{"formula": "GeSn3TeSe3", "sg": "#74", "case": "Imma ordering, 50% unlike pairs", "xc": "PBEsol", "remark": "doubtful: the cells may differ in a second way, such as a distortion that only some of them made, so their differences needn't come from the stated change", "energy relative to the Amm2 ordering [meV/atom]": 17.55}
{"formula": "SrMg2O3", "sg": "#71", "xc": "TM", "remark": "doubtful: it includes the strain energy of another functional's geometry", "formation energy per atom [eV/atom]": -2.77}
{"formula": "AgZn5", "sg": "#65", "case": "-2.25% strain applied along the [010] axis", "xc": "r2SCAN", "mean density of states in a window of roughly ±0.2 eV centred on E_F [states/eV per atom]": 0.291, "elastic strain energy [meV/atom]": 2.169, "tension-positive uniaxial stress [GPa]": -1.434}
{"formula": "VSn2PtS8", "sg": "#10", "xc": "r²SCAN+SOC", "mean density of states in a window of roughly ±0.4 eV centred on E_F [states/eV per atom]": 0.276, "maximum local spin moment [μ_B]": 1.321, "maximum magnitude of the site-projected orbital moment [μ_B]": 0.033}
{"formula": "Pb5ZnSe3Te3", "sg": "#156", "xc": "MACE-MPA-0 (machine-learned potential)", "remark": "without LO-TO splitting", "highest Γ-point phonon frequency [cm^-1]": 156}
{"formula": "RaAgSCl", "sg": "#129", "xc": "HSE06", "formation energy per atom [eV/atom]": -1.50}
{"formula": "Co5Al4Sn", "sg": "#123", "xc": "LDA", "formation energy per atom [eV/atom]": -0.50}
{"formula": "FeBi2O6", "sg": "#58", "xc": "SCAN+rVV10", "total magnetic moment per atom [Bohr magnetons per atom]": 0.23}
{"formula": "Hg2Mg4S2Te3Se", "sg": "Cm", "xc": "LDA", "remark": "doubtful: it includes the strain energy of another functional's geometry", "formation energy per atom [eV/atom]": -0.80}
{"formula": "CHN", "sg": "#107", "case": "at a pressure of 2 GPa", "xc": "HSE06+D3", "lattice parameter a [angstrom]": 4.043, "unit cell dimension c [angstrom]": 4.190, "volumetric mass density [g/cc]": 1.310, "nearest-neighbor distance averaged over all atoms [angstrom]": 1.105}
{"formula": "Li2SnI4", "sg": "P1", "case": "P1 order with 62% unlike pairs", "xc": "r2SCAN", "remark": "doubtful: it includes the strain energy of another functional's geometry", "energy relative to the C2/m ordering [meV/atom]": -2.780}
{"formula": "cubic rubidium lead trichloride", "xc": "WC", "formation energy per atom [eV/atom]": -1.58}